Relaxed structures from a DFT study of the aqueous oxidation of the Ge-H bond of Ge(SiH3)3-H (a cluster model of SiGe) by H2SO5; 3 further explicit waters, its parts already together, one-step oxidation

They can include metastable forms and fragments. Learned potentials proposed many of the starting structures.

The reactants' complex (1 Ge, 18 H, 8 O, 1 S and 3 Si atoms, singlet), relaxed in B3LYP-D4 in a continuum of water:
31
pbc="F F F"
Si 1.314 -1.985 -2.061
Ge -0.071 -3.055 -0.427
Si -2.395 -2.996 -1.009
Si 0.246 -2.171 1.774
H 0.339 -4.55 -0.391
O 0.081 2.723 -1.964
O -0.924 2.555 -0.948
S -1.258 0.943 -0.705
O -2.15 1.083 0.432
O 0.029 0.323 -0.386
O -1.848 0.442 -1.922
O 1.998 3.585 -0.191
O 1.426 1.621 1.409
O -0.693 2.076 2.751
H 2.389 -1.186 -1.421
H 1.969 -3.035 -2.89
H 0.533 -1.119 -2.975
H -3.046 -4.271 -0.603
H -3.085 -1.886 -0.306
H -2.585 -2.825 -2.473
H 1.542 -1.452 1.88
H 0.257 -3.279 2.768
H -0.847 -1.239 2.144
H 0.848 3.031 -1.412
H -0.782 1.5 3.528
H 2.926 3.612 -0.479
H 1.697 2.448 0.885
H 0.649 1.866 2.048
H 0.992 1.02 0.726
H -1.346 1.736 2.103
H 1.795 4.484 0.116

The products' complex (1 Ge, 18 H, 8 O, 1 S and 3 Si atoms, singlet), relaxed in B3LYP-D4 in a continuum of water:
31
pbc="F F F"
Si 2.393 -1.275 1.208
Ge 0.498 -1.874 -0.136
Si -1.339 -2.698 1.179
Si 0.948 -3.102 -2.149
H 2.641 1.723 -0.62
O 1.744 2.015 -0.846
O 0.001 -0.158 -0.822
S -1.49 0.17 -1.243
O -1.397 1.457 -1.932
O -1.936 -0.919 -2.099
O -2.248 0.251 0.013
O -0.912 1.284 2.185
O 0.32 3.163 0.959
O -1.531 3.875 -0.661
H 2.958 -2.521 1.783
H 3.416 -0.587 0.383
H 1.938 -0.376 2.298
H -2.552 -2.896 0.354
H -1.618 -1.796 2.321
H -0.882 -4.014 1.7
H -0.289 -3.744 -2.654
H 1.476 -2.153 -3.16
H 1.964 -4.145 -1.861
H 1.215 1.195 -0.96
H -1.593 3.015 -1.145
H -1.418 0.861 1.45
H -0.33 0.589 2.531
H 0.971 2.723 0.301
H -0.117 2.401 1.5
H -2.397 4.004 -0.244
H -0.436 3.533 0.365

The products' complex (1 Ge, 18 H, 8 O, 1 S and 3 Si atoms, singlet), relaxed in B3LYP-D4 in a continuum of water:
31
pbc="F F F"
Si 1.632 1.768 2.444
Ge 1.892 0.263 0.589
Si 1.559 1.238 -1.584
Si 3.734 -1.271 0.721
H -0.412 -0.655 1.308
O 0.431 -0.986 0.837
O -0.552 -2.108 -1.257
S -1.988 -2.431 -1.395
O -2.737 -2.08 -0.185
O -2.538 -1.524 -2.562
O -2.217 -3.786 -1.856
O -2.421 1.004 -2.201
O -2.074 2.033 0.279
O -1.879 -0.318 1.709
H 2.83 2.643 2.457
H 0.406 2.581 2.253
H 1.545 0.994 3.706
H 1.389 0.164 -2.591
H 2.782 2.026 -1.883
H 0.374 2.127 -1.575
H 3.572 -2.306 -0.329
H 4.993 -0.516 0.501
H 3.748 -1.906 2.061
H 0.085 -1.451 0
H -2.159 -0.522 2.615
H -2.457 -0.516 -2.36
H -1.726 1.387 -2.758
H -1.214 2.477 0.345
H -2.265 1.374 -1.29
H -2.328 -0.967 1.113
H -2.007 1.262 0.887
